DFT results

m-hafnium(IV) oxide, Hf$_{\mathrm{i}}$, charge +1, spin 1/2, about C1 symmetry, nucleus: Hf with 7 O at 2.11 to 2.47 Å and 2 Hf at 2.56 to 2.72 Å, part of the defect and with the most spin | HSE06 (remark: hardly checked against measurements for such a metal; the orbital term is left out, and may be large; the isotropic part lacks core polarization) | ¹⁷⁷Hf A-tensor eigenvalue of smallest magnitude 144 MHz | ¹⁷⁷Hf principal hyperfine coupling constant (middle by magnitude) 147 MHz | ¹⁷⁷Hf A-tensor eigenvalue of largest magnitude 194 MHz